Calculated properties

1. Hf2TiPt2NiAl3 in Amm2: WC (remark: doubtful: it includes the strain energy of another functional's geometry) ΔE_mix vs. P-62m Hf3Pt2NiAl3 and P-62m Ti3Pt2NiAl3 10.66 meV/atom